Calculated properties

| Formula | Symmetry | System | Theory | Result |
|---|---|---|---|---|
| PdCuIn4 | I422 | - | GGA-PBEsol | modulus of rigidity (Hill average) 22.34 GPa; Hill-averaged Young's modulus 61.80 GPa; C11 125.0 GPa; C12 70.73 GPa; C13 73.88 GPa; C33 106.8 GPa |
| ordered In0.5Al0.5Se | Cc | (010) surface, film 8.7 angstroms in thickness | HISS | E_vac − E_VBM 5.95 eV |
| ordered PbS0.5Se0.125Te0.375 | P-1 | neutral Pb vacancy defect (site 3 of 4), simulation box of 32 atoms | r²SCAN | average outward breathing displacement of the defect's nearest neighbours 0.109 Å; largest displacement magnitude among host-lattice atoms 0.300 Å |
| SbP5 | P21/m | - | SevenNet-l3i5 (machine-learned potential) | modulus of rigidity (Hill average) 17.37 GPa; Hill-averaged Young's modulus 45.59 GPa; Poisson's ratio ν_H in the Hill approximation 0.313; longitudinal sound velocity v_l (polycrystalline) 4.293 km s⁻¹; polycrystalline shear wave velocity 2.242 km s⁻¹; θ_D^el 265.9 K |
| ordered Ba0.75Ca0.25O | Pm-3m | - | SCAN+rVV10 | mean atomic volume 19.5 Å³/atom |
| ZrPd2Sb | P63/mmc | neutral Pd vacancy defect, 32-atom supercell, elemental reference states | r²SCAN | E_f 0.94 eV |
| BiSeO3Cl | P212121 | Sb substituting for Se, 1 in 4 | GGA-PBEsol | net spin magnetic moment per cell 1 μ_B; largest on-site spin moment 0.157 μ_B |
| Fe3RuAl12 | Amm2 | - | r²SCAN | median optical transition energy 2.882 eV; mixing enthalpy with respect to P42/mnm FeAl3 and P42/mnm RuAl3 4.406 meV per atom |